NbMnFe in Imma, +1% uniaxial strain along [100]
functional: DFT (r2SCAN)
first-shell Mn bond distance (max.): 2.376 Å
average strain perpendicular to the loading direction: -0.314 %

C12H14MnN4O14 in P-1, at 1 GPa
functional: r²SCAN+rVV10
first-shell Mn bond distance (max.): 2.180 Å
volume change: -4.302 %

orthorhombic Mn-Fe-Al compound MnFe2Al3 in Cmmm, #65, P = 6 GPa
functional: DFT-PBEsol
first-shell Mn bond distance (max.): 2.883 Å
volume change: -3.198 %

Mn3Cu in Pmmn
functional: DFT-PBEsol
remark: doubtful
first-shell Mn bond distance (max.): 2.532 Å

monoclinic manganese iridium oxide MnIrO4 in P2/m, #10, -1% biaxial strain parallel to (100)
functional: r²SCAN+rVV10
remark: doubtful
first-shell Mn bond distance (max.): 1.930 Å
strain perpendicular to the (100) plane: 1.241 %